1. single interstitial Rh atom in a-ZrSiO4, defect charge 0, energetically preferred site of each cell, arithmetic mean over cells: r²SCAN (remark: this method missed its lab check; a learned potential made the glass) NN distance around Rh 2.07 Å